* monoclinic NaUVO5 (No. 15): r2SCAN+U net magnetization 0.2 μB/atom